Calculated properties

Task: estimate the r²SCAN result for Sc2Zr3N4 (scandium zirconium nitride) [#12].
Answer: shear modulus 131 GPa and Young's modulus 321 GPa

Task: estimate the r²SCAN result for MgZnO2 (magnesium zinc oxide) [#26].
Answer: shear modulus 46 GPa and Young's modulus 124 GPa